Ca3Au4 (space group R-3), Zn substituting for Au (site 1 of 3), 1 in 16
functional: PET-OMAD-S (machine-learned potential)
substitution energy E$_{sub}$: 0.96 eV

Ca$_{2}$MoN$_{3}$ (space group P-1), substitutional S impurity at the N site (S$_{N}$) (site 2 of 3), substituted fraction x = 1/18
functional: PBEsol
substitution energy E$_{sub}$: 0.48 eV

RhNi$_{5}$Cu$_{6}$ (space group P2/m), substitutional Fe impurity at the Ni site (Fe$_{Ni}$) (next to 8 Cu and 4 Ni), substituted fraction x = 1/10
functional: MACE-MPA-0 (machine-learned potential)
substitution energy E$_{sub}$: 0.02 eV

Hf$_{4}$ZrC$_{5}$ (space group I4/mmm)
functional: PBEsol
remark: without LO-TO splitting
highest optical phonon frequency at Γ: 608 cm-1

Li$_{2}$AuSn$_{2}$ (space group Fddd), substitutional Pt impurity at the Au site (Pt$_{Au}$), substituted fraction x = 1/6
functional: HSE06
DOS near E$_{F}$ (about ±0.4 eV): 0.244 states/eV per atom

Ba$_{2}$SrAg (space group R3m), neutral H in an interstitial position (H$_{i}$), 28-atom cell, μ$_{i}$ = μ$_{i}$(pure element)
functional: vdW-DF-cx
remark: doubtful: it includes the strain energy of another functional's geometry
E$_{f}$: -1.03 eV

Mg$_{3}$SSe$_{2}$ (space group Cc)
functional: MACE-MPA-0 (machine-learned potential)
bulk modulus B: 50 GPa

SrPd3Au2 (space group P6/mmm), neutral Au vacancy, 36-atom cell
functional: HSE06
DOS near E$_{F}$ (about ±0.4 eV): 0.345 states/eV per atom

AuAg (space group P-3m1), neutral Au vacancy (V$_{Au}$), 36-atom host supercell, Au-rich regime
functional: r2SCAN
E$_{f}$: 0.52 eV

K$_{2}$Cd$_{2}$STe$_{2}$ (space group C2/m), neutral Te vacancy (V$_{Te}$), 28-atom host supercell
functional: HSE06
calculated largest gap near E$_{F}$: 1.258 eV
calculated energy of the lowest unoccupied state relative to the highest occupied state: 1.258 eV

WMo$_{5}$C$_{3}$ (space group Cm), neutral W vacancy (V$_{W}$), 36-atom host supercell
functional: HSE12s
DOS near E$_{F}$ (about ±0.4 eV): 0.400 states/eV per atom

HgPb$_{2}$Br$_{4}$ (space group C2/m)
functional: PBEsol
calculated bandgap energy: 1.24 eV

Y$_{6}$In$_{2}$O (space group Fm-3m), neutral Y vacancy (V$_{Y}$), 36-atom host supercell
functional: BEEF-vdW
DOS near E$_{F}$ (about ±0.4 eV): 0.899 states/eV per atom

Rh$_{7}$Co (space group Fm-3m), neutral Co-on-Rh antisite (Co$_{Rh}$) (next to 2 Co and 10 Rh), 32-atom host supercell
functional: HSE06
remark: not the ground state
DOS near E$_{F}$ (about ±0.4 eV): 0.713 states/eV per atom
degree of spin polarisation around E$_{F}$: -2.57 %
maximum site-projected spin moment: 2.537 μ_B

PbZrO$_{3}$ (space group R-3c)
functional: HSE06
strong-absorption edge at α = 10 × 10⁴ cm⁻¹: 4.327 eV
optical reflectance for 589 nm light: 16.13 %
refractive index at a wavelength of 589 nm: 2.342
extinction coefficient at 589 nm: 0.000
refractive index at a wavelength of 193 nm: 2.883
extinction coefficient at 193 nm: 1.520
lab value: PbZrO3 (Pbam): refractive index = 2.2 (at 589 nm, greatest principal value)

CrB-type NbB (space group Cmcm), P substituting for B, 1 in 14
functional: r2SCAN
DOS near E$_{F}$ (about ±0.4 eV): 0.275 states/eV per atom

MgCdSn8Te10 (space group P4/m)
functional: SOGGA
remark: doubtful
DOS near E$_{F}$ (about ±0.4 eV): 0.155 states/eV per atom

CoNi$_{2}$Zn (space group R-3m), (10-10) face, t$_{film}$ = 4.3 Å
functional: r2SCAN
DOS near E$_{F}$ (about ±0.2 eV): 0.949 states/eV per atom
degree of spin polarisation around E$_{F}$: -57.18 %
maximum site-projected spin moment: 2.096 μ_B

Ni9Si2Sb (space group P4/mmm), neutral Sb-on-Ni antisite (site 4 of 4), 48-atom cell, from the pure elements
functional: r2SCAN
E$_{f}$: 3.13 eV

Fe2AlSi (space group P4/mmm)
functional: r2SCAN
enthalpy of formation: -0.25 eV/atom

Hf$_{3}$Zr$_{3}$C$_{2}$N$_{4}$ (space group P3m1), neutral Zr vacancy (V$_{Zr}$) (site 1 of 3), 36-atom cell, μ$_{i}$ = μ$_{i}$(pure element)
functional: PBEsol
E$_{f}$: 5.84 eV

Mg3NiPd2Ga3 (space group P-62m)
functional: r2SCAN-L
remark: doubtful: the cell and its end members may not have kept one structure
alloy formation enthalpy from the P-62m parent compounds MgPdGa and MgNiGa: -20.10 meV/atom

Co2PtNi2 (space group I4/mmm), (110) surface, 7.3 Å film
functional: PBEsol
total magnetic moment per atom: 1.02 μB/atom

TiMoSi (space group Pnma), (001) face, t$_{film}$ = 12.0 Å
functional: PBEsol
DOS near E$_{F}$ (about ±0.2 eV): 0.616 states/eV per atom